MS2 run on ReVS₄, 2D sheet finished: electron affinity = 4.61 eV
optB86b-vdW run on FeTeS in Pmn2₁, #31, (100) surface, 7.2-Å-thick slab (remark: doubtful) finished: work function = 4.94 eV
rSCAN run on ordered Ga₀.₂₅Al₀.₇₅P₀.₂₅As₀.₇₅ in R3m, #160, Al_{As}⁰ (next to 3 Al and 1 Ga), cell size N_atoms = 32 finished: net spin moment of the cell = 0.006 μB, largest spin moment on one atom = 0.000 μB
GGA-PBE run on cubic perovskite ZrBaO₃, vanadium dopant on a Zr site, 1/8 substitution finished: net spin moment of the cell = 1 μB, largest spin moment on one atom = 1.026 μB
PBE+D3(BJ) run on GaAlO3 in R3c, (11-20) surface, 4.9 Å film (remark: doubtful: it includes the strain energy of another functional's geometry) finished: surface energy = 2.06 J/m²
GGA-PBE run on Ge in I4₁/amd, #141 finished: lattice constant a = 4.074 Å, lattice constant c = 5.750 Å, density = 5.054 g/cm³, mean distance to the nearest neighbour = 2.493 Å, mean distance from Ge to its 4 nearest neighbours = 2.493 Å; vs experiment: Ge (fcc, Fd-3m): density = 5.32 g/cm³ (293 K)
revPBE+D3(BJ) run on Si₂CO₂ in I4̄m2, #119, 2D sheet, thickness of 3 layers finished: cleavage energy = 0.53 J/m²
MACE-MPA-0+D3(BJ) (machine-learned potential) run on ordered GaTe₀.₅Se₀.₅ in P3m1, #156, 2D sheet, thickness of 4 layers finished: cleavage energy = 0.37 J/m²